First-principles data

formula & space group & functional & result \\
\hline
C2H8AgClN2O4 & P21/c & r2SCAN+rVV10 & Ag 4d PDOS per atom integrated over occupied states 9.8; occupied Ag 4d band center relative to the valence band maximum -2.27 eV; C 2p PDOS per atom integrated over occupied states 2.9; occupied C 2p band center relative to the valence band maximum -5.62 eV; O 2p PDOS per atom integrated over occupied states 4.7; occupied O 2p band center relative to the valence band maximum -4.34 eV \\
Rh2ZnIn & Fm-3m & DFT-r2SCAN & σ_abs/V for a small spherical nanoparticle in water at λ = 400–700 nm 18 μm²/μm³; σ_abs/V for a small spherical nanoparticle in water at λ = 700–1350 nm 7.2 μm²/μm³ \\